Simulation summary

Crystal & Space group & Theory & Result \\
\hline
CaYCr$_{2}$O$_{8}$ & F222, #22 & r2SCAN+U shifted to the HSE06 gap & refractive index at 589 nm for light polarized along a 1.21; refractive index for 589 nm light polarised parallel to the b-axis 1.11; refractive index at 589 nm for light polarized along c 0.44 \\
La6IrS5 & C2/m & r2SCAN+rVV10 & reflectivity (450 nm) 29 %; reflectivity (550 nm) 14 %; reflectivity (633 nm) 27 %; reflectivity (650 nm) 32 % \\
YPdAl$_{11}$ & C2/m, #12 & DFT (r2SCAN) & ρλ figure of merit along the worst transport axis 15.9 ×10⁻¹⁶ Ω m² \\
Ag$_{2}$ZnInS$_{4}$ & I-4, #82 & DFT (r2SCAN) & ρλ figure of merit along the worst transport axis 30.6 ×10⁻¹⁶ Ω m² \\